Simulation summary

clean W(110) surface, reaction C6H13S* → C6H12 + SH* at a full inhibitor layer of hexanethiol (bound by HexSH → C6H13S* + ½ H2; 6.1 per nm²), 1.48 nm² surface unit cell by r2SCAN+rVV10 (remark: the reference surface relaxed to a lower form; the saddle may be that of another motion) => Bader charge of the reacting S atom at the transition state -0.85 e, Bader charge of the reacting H atom at the transition state 0.15 e
clean Ru(0001) surface, reaction BuSH → SBu* + H* (by S-H scission; BuSH = butanethiol), 1.01 nm² surface unit cell by r2SCAN+rVV10 => Bader charge of the reacting S atom at the transition state -0.13 e, Bader charge of the reacting H atom at the transition state -0.02 e